Simulation summary

## marcasite ruthenium diphosphide, neutral P vacancy (V_P), simulation box of 24 atoms
r2SCAN results
remark: doubtful
cell spin magnetic moment: 0.406 μB
highest spin moment of any atom: 0.060 μB

## Ta2NbN3 [P3], neutral Nb vacancy (V_Nb) (6-fold site), 36-atom simulation cell, with respect to the elemental phases
PBEsol results
defect formation energy: 4.16 eV

## ordered Be5Zn0.5Cd0.5O6 [P1]
PBE results
calculated Eg: 3.26 eV

## ordered Ga0.5Al0.5N (110) [P4/mmm], 6.2 Å slab
PBEsol results
⟨dNN⟩: 2.040 Å
film thickness measured between the outermost atomic centers: 4.277 Å
separation of the closest pair of atoms: 1.977 Å

## LiBO2 [P21/c], (010) surface, 10.9 Å film
PBEsol results
CBM depth below vacuum: 1.14 eV

## Sn2CGe [P-4m2], neutral C vacancy, 32-atom cell
PBE results
mean density of states in a window of roughly ±0.4 eV centred on EF: 0.301 states/eV per atom

## ordered LiTa0.5Nb0.5O3 [Amm2]
LDA results
remark: doubtful: it includes the strain energy of another functional's geometry
ΔHf: -2.80 eV/atom

## Ta2CP [P4/mmm]
PBEsol results
mean density of states in a window of roughly ±0.4 eV centred on EF: 0.452 states/eV per atom